First-principles data

WTa8N9 (R3m), element: N by r2SCAN, initial state alone -> mean initial-state estimate of the N 1s binding energy 398.44 eV, range of the initial-state estimates of N 1s over the sites 0.19 eV
MoTa8N9 (R3m), element: N by r2SCAN, initial state alone -> mean initial-state estimate of the N 1s binding energy 398.24 eV, range of the initial-state estimates of N 1s over the sites 0.12 eV